DFT results

With PBE, we obtain for Pt₂GeSi (110) [No. 99] (7.3 Å film) a theoretical band-gap energy of 0.0 eV.

Calculations on zinc-blende cadmium selenide (110) [No. 216] (17.2 Å film) with PBE0@PBE yield a theoretical band-gap energy of 2.5 eV. Experimentally, bulk CdSe (sphalerite, F-43m) has a band gap of 1.7 eV (300 K, direct).

With HSE06, we obtain for MgCdZn2O4 [I-42m] a theoretical band-gap energy of 2.5 eV.

Calculations on Cs₂TiPCl (112̄0) [No. 187] (8.5 Å film) with r²SCAN yield a theoretical band-gap energy of 0.0 eV.